At the PET-OMat-S (machine-learned potential) level, Ag2SiS3 (No. 36) shows a modulus of rigidity (Hill average) of 15.55 GPa, an E_VRH of 42.46 GPa, a Poisson's ratio (Voigt–Reuss–Hill average) of 0.365, a longitudinal sound velocity vl (polycrystalline) of 4.123 km/s, a polycrystalline shear wave velocity of 1.899 km/s and an elastic Debye temperature θD of 227.9 K.
At the DFT-PBEsol level, Rb2PtSe2 (No. 71) shows a softest optical mode frequency at q = 0 (negative if unstable) of 53.98 cm^-1, a mean clamped-ion dielectric constant of 6.110 and a n∞ (orientational average) of 2.472.
According to BLYP, MgInSc2Ni (No. 63) has a DOS near EF (about ±0.4 eV) of 0.646 states/eV per atom.
According to PET-OMat-S (machine-learned potential), ZrRh2Ga (I4/mmm) has a softest optical mode frequency at q = 0 (negative if unstable) of 138.9 cm^-1.
At the hybrid DFT (HSE06) level, K2InGaH4 (No. 38) shows a maximum phonon frequency at Γ (simulation cell) of 1602 cm^-1 and an enthalpy of mixing ΔH_mix from the Cmcm end members KGaH2 and KInH2 of 4.335 meV/atom.
According to hybrid DFT (HSE06), Ta3Pd2 (I4/mmm) (-2% biaxial strain in the (001) plane) has a softest optical mode frequency at q = 0 (negative if unstable) of 105.0 cm^-1.
According to r2SCAN+D3(BJ)+SOC, HfZrSe2Te2 (No. 10) has a DOS near EF (about ±0.2 eV) of 0.130 states/eV per atom.
At the DFT-PBEsol level, Ta2NbCN2 (No. 6) (remark: without LO-TO splitting) shows a highest Γ-point phonon frequency of 741 cm^-1.